First-principles data

Compound	Symmetry	Method	Magnetic moment [μB/atom]
LuPt2Si2	#139	r2SCAN	0.00
K2Pd3Se4	Fddd	r2SCAN+rVV10	0.00
MgP4O6Cl10	#2	r2SCAN+rVV10	0.00
Rb2As3	#69	HSE06	0.00